With GGA-PBEsol, we obtain for Ar diffusion along the coincidence interface of Ru(0001) with Ti-terminated TiN(111) (matched at 16:13 surface cells, rotated by 13.9°, TiN strained by 0.3% and 0.3%) (remark: the same calculation in r2SCAN missed its lab check; an idealized interface) a vacancy-mediated migration barrier of substitutional Ar on Ru sites along [2-1-10], as an Ar–vacancy pair of 3.38 eV and a vacancy-mediated migration barrier of substitutional Ar on Ru sites along [01-10], as an Ar–vacancy pair of 3.38 eV.